DFT results

a-InGaZnO4 model prepared by cooling at 270 K/ps, O atom (bonded to 2 In and 2 Zn; 3.79 Å from the defect) at interstitial H (charge -1; as a hydroxyl; nearest metals Zn at 2.4 Å, Ga at 2.4 Å, Ga at 2.8 Å, Ga at 3.4 Å and Ga at 3.6 Å) / LAK on r²SCAN geometries (remark: such values missed their lab check; a learned potential made the glass; metals trap two of the electrons, and in HSE06 such forms are almost never as stable as charge +1; includes a lasting rearrangement of the glass) / quadrupole coupling C_Q of ¹⁷O: -2.34 MHz